Formula	Symmetry	Theory	me* [m_0]
C₈H₁₄N₄O₄S₂Zn	C2/c	r2SCAN+rVV10	22.00
LiCa₂TcN₄	Pmn2₁	r2SCAN	2.40